When intermetallic FeCo4In5 (space group P4/mmm) is calculated with MACE-MPA-0 (machine-learned potential), the ΔHf is 0.16 eV per atom.
When intermetallic MnCo7 (space group P-6m2) is calculated with SevenNet-l3i5 (machine-learned potential), the ΔHf is 0.01 eV per atom.